DFT results

Crystal	Case	Theory	net atomic charge of platinum in the Hirshfeld scheme [e]	Least positive chlorine partial atomic charge (Hirshfeld) [e]	Highest Hirshfeld charge on any Cl atom [e]	Hirshfeld group charge on the Me3P ligand [e]	Integrated spin density on the Pt atom (Hirshfeld partitioning)	Lowest Hirshfeld spin population (Nα − Nβ) on one Cl atom
gaseous PtCl2(PMe3)⁺	doublet, cation of: dichloro(trimethylphosphine)platinum	ωB97X-D3(BJ)	0.44	-0.09	-0.08	0.73	0.56	0.21